DFT results

| Crystal | Method | Remark | Minimum energy thermochemically required for the reaction at 0 K [eV] |
|---|---|---|---|
| the gas-phase ion-pair formation e⁻ + Ru(CO)3(PF3) → Ru(CO)2(PF3)⁻ + CO⁺ + e⁻ | PBE0-D3(BJ)//ωB97X-D3(BJ) | not checked against measurements | 13.81 |